Computed values

Compound  Space group  System  Theory  Result
K$_2$PbSTe  P2$_1$/m  +2.4% shear strain between [100] and [010]  HSE06  calculated smallest direct gap 1.911 eV
cubic perovskite BaSiO$_3$  -  -  HSE06  calculated smallest direct gap 3.325 eV
copper gallium iodide CuGaI$_4$  I$\bar{4}$  at 2 GPa  r2SCAN  calculated smallest direct gap 2.027 eV
Ga$_4$BAs$_5$  I$\bar{4}$m2  +2% uniaxial strain along [100], other dimensions held  HSE06  calculated smallest direct gap 1.040 eV; energy relative to the unstrained cell 3.992 meV/atom; uniaxial stress, positive in tension 3.001 GPa